First-principles data

Crystal & Symmetry & Case & Functional & Result \\
\hline
4H-SiC & P63mc & Ta on C's site, on the 2a site with 4 Si neighbours at a mean 1.89 Å & DD-RSH-CAM & nearest-neighbor Ta-Si distance (charge state 0) 2.26 Å; off-centre displacement of the Ta atom at charge 0 1.02 Å; nearest-neighbor Ta-C distance (charge state -1) 2.26 Å; off-centre displacement of the Ta atom at charge -1 0.98 Å \\
tetragonal GeSi$_{3}$ & P-4m2 & substitutional Ta on the Si site (Ta$_{Si}$), ordered alloy, Wyckoff position 2g with 2 Si and 2 Ge neighbors at an average distance of 2.38 Å & DD-RSH-CAM & nearest-neighbor Ta-Si distance (charge state +1) 2.47 Å; off-centre displacement of the Ta atom at charge +1 0.87 Å; nearest-neighbor Ta-Si distance (charge state 0) 2.50 Å; off-centre displacement of the Ta atom at charge 0 0.01 Å; nearest-neighbor Ta-Si distance (charge state -1) 2.49 Å; off-centre displacement of the Ta atom at charge -1 0.03 Å \\